First-principles data

InIrSe3 (C2/m)
functional: r2SCAN
mean Bader charge (In): 1.00 e
mean Bader charge (Ir): 0.28 e
mean Bader charge (Se): -0.43 e

Mn3Ru (Cmcm)
functional: r2SCAN
mean Bader charge (Mn): 0.35 e
mean Bader charge (Ru): -1.04 e

alpha-Hg3K2S8Sn2
functional: r2SCAN+rVV10
mean Bader charge (K): 0.84 e
mean Bader charge (Hg): 0.57 e
mean Bader charge (Sn): 1.60 e
mean Bader charge (S): -0.82 e

GeNb2 (Pnma)
functional: r2SCAN
mean Bader charge (Nb): 0.67 e
mean Bader charge (Ge): -1.35 e

C15H9BrClF4IO3 (P-1)
functional: r2SCAN+rVV10
mean Bader charge (C): 0.32 e
mean Bader charge (H): 0.15 e
mean Bader charge (O): -1.21 e
mean Bader charge (I): 0.82 e
mean Bader charge (Br): -0.07 e
mean Bader charge (Cl): -0.65 e

C7H10N2 (P2_1/c)
functional: r2SCAN+rVV10
mean Bader charge (C): 0.08 e
mean Bader charge (H): 0.19 e
mean Bader charge (N): -1.23 e

ZnBeSe2 (Pna21)
functional: r2SCAN
mean Bader charge (Zn): 0.83 e
mean Bader charge (Be): 1.64 e
mean Bader charge (Se): -1.23 e

FeSb2Se4 (C2/m)
functional: r2SCAN+rVV10
mean Bader charge (Fe): 0.99 e
mean Bader charge (Sb): 1.02 e
mean Bader charge (Se): -0.76 e